Calculated properties

LaAuO6Se (space group P-1, triclinic) by an optimally tuned hybrid (PBE-based, with a spin-orbit correction) -> theoretical E_g^dir − E_g (optimally tuned hybrid) 0.10 eV
elpasolite Cs2NaScF6 (space group Fm-3m), no spin by DFT-r2SCAN -> G-modulus 22 GPa, modulus of elasticity in tension 55 GPa
CuSe2O5 (space group C2/c, monoclinic) by DFT-PBE -> formation energy -0.69 eV/atom
Fe2LiAsO6 (space group Pmn21, orthorhombic) by r2SCAN+U -> volume 9.9 A^3/atom
Mg4BaGeAs2 (space group P63/mmc, hexagonal) by DFT-HSE06 -> theoretical E_g (direct) 1.46 eV
ZrLaF7 (space group Cmcm, orthorhombic) by PBE0 -> net spin moment 0.00 Bohr magnetons per atom
YCoGa (space group P-62m) by DFT-r2SCAN -> net spin moment 0.00 Bohr magnetons per atom
Mg7Zn (space group Im-3m) by DFT-r2SCAN -> mass per unit volume 2.32 g/cm3, cohesive energy per atom 1.64 eV/atom, DOS at E_F 0.362 per eV per atom
Mn2Th4Sb3N4 (space group I4/mmm) by DFT-r2SCAN -> maximum local moment m_max 4.00 μ_B, saturation magnetic polarisation J_s 0.00 T, modulus of the electron spin polarization P(E_F) 0.0 %, ferromagnetic stabilization energy relative to the lowest competing magnetic order -343 meV per magnetic atom
Be5MgN4 (space group R3m, rhombohedral) by HSEsol -> net spin moment 0.00 Bohr magnetons per atom
SrEuC2O6 (space group P3m1, trigonal) by r2SCAN+rVV10 (remark: the magnetic order is undecided) -> net spin moment 0.70 Bohr magnetons per atom
PO2Cl3 (space group P-1, triclinic) by r2SCAN+D4 -> formation energy -1.06 eV/atom
Sr2H2S3O12 (space group C2/c, monoclinic) by r2SCAN+rVV10 -> energy above the lowest-energy combination of other phases 36 meV atom⁻¹
MnLi2N2 (space group P-3m1, trigonal) by DFT-r2SCAN -> volume 8.3 A^3/atom
NiLiO2 (space group Pmmn, orthorhombic) by r2SCAN+U -> net spin moment 0.00 Bohr magnetons per atom
Ti2ThSi2C (space group Pmmn, orthorhombic) by DFT-r2SCAN (remark: the magnetic order is undecided) -> net spin moment 0.00 Bohr magnetons per atom
tetragonal Cr2CuO4 (space group I41/amd, tetragonal) by DFT-r2SCAN -> mass per unit volume 5.47 g/cm3, cohesive energy per atom 5.13 eV/atom; vs lab value: density 5.4 g/cm³ (tetragonal, 298 K)
Hf2BaRaO6 (space group P4/mmm, tetragonal) by DFT-r2SCAN -> formation energy -3.61 eV/atom
Mn2AgTe4 (space group Fd-3m, cubic) by DFT-PBE -> net spin moment 1.00 Bohr magnetons per atom
Hf2NaNF6 (space group C2/m, monoclinic) by DFT-HSE06 -> volume 11.8 A^3/atom
RuFeO4 (space group P2/c, monoclinic) by DFT-r2SCAN -> net spin moment 0.33 Bohr magnetons per atom
Mg(OH)2·H2O (space group C2, monoclinic), species: H2O, start: crystal by r2SCAN+D3 (remark: the crystal is unstable) -> average energy required to remove all H2O 0.70 eV per molecule
Ag3Gd (space group I4/mmm, tetragonal) by DFT-r2SCAN -> volume 20.6 A^3/atom
ordered PtCd0.5Zn0.5Ga (space group P4/nmm, tetragonal) by DFT-r2SCAN -> formation energy -0.51 eV/atom